Q: What does r²SCAN give for Co(IO<sub>3</sub>)<sub>2</sub> in P2<sub>1</sub>?
A: The sizes of spin moments (with spin-orbit coupling, Co) is 2.56 μB and the net spin moment (with spin-orbit coupling) is 3.00 μB per formula unit.

Q: What does r²SCAN give for aluminate sodalite Sr<sub>4</sub>Al<sub>6</sub>WO<sub>16</sub> in I-43m?
A: The elastic constant (C11) is 124 GPa, the elastic constant (C12) is 66.5 GPa and the elastic constant (C44) is 61.3 GPa.

Q: What does r²SCAN give for BaPb3 in R-3m?
A: The colour CIELAB (L*) is 84, the colour CIELAB (a*) is 0.00, the colour CIELAB (b*) is 0.00 and the colour CIELAB (C*) is 0.00.

Q: What does r²SCAN + SOC give for RbAlSiO4 in P63?
A: The r2SCAN gap with the coupling is 5.27 eV.

Task: estimate the r²SCAN result for SrCuScTeS<sub>2</sub> in Cmcm (remark: elastically unstable).
Answer: elastic constant (C44) -14.0 GPa, elastic constant (C55) 30.3 GPa and elastic constant (C66) 37.4 GPa

Task: estimate the r²SCAN+rVV10 result for C10H10Li2O8S2 in P21/c.
Answer: electrons per atom (filled shells, S 3p) 1.5 and band centre from the valence band top (filled shells, S 3p) -7.25 eV

Q: What does r²SCAN shifted to the HSE06 gap give for La<sub>17</sub>Al<sub>4</sub>Ge<sub>9</sub>N<sub>33</sub> in F-43m?
A: The onset of direct absorption at 10 per μm is 3.44 eV, the direct absorption at 589 nm is 0.00 per μm and the efficiency of an ideal solar cell 0.5 μm thick by direct absorption is 4.7 %.

Task: estimate the r²SCAN+rVV10 result for ZrTe<sub>4</sub> (zirconium telluride) in P4/mcc.
Answer: unscreened plasma energy of free electrons 1.97 eV, least unscreened plasma energy over polarisations 1.88 eV, lowest plasmon 17.39 eV, sunlight absorbed by an opaque piece 58 %, daylight through a 10 nm film 28 % and width of hyperbolic range 0.00 eV